First-principles data

According to RPA+ on r2SCAN's orbitals, Zn diffusing interstitially in zinc-blende GaP (neutral) has a migration barrier (in all three dimensions) of 1.10 eV. At the r2SCAN+rVV10 with HSE06 band edges level, an In vacancy defect (v_In) in Rb6InP3S14 (space group C2/c) (in the growth limit that most favours this defect) shows a formation energy with Fermi level in mid gap of 0.52 eV.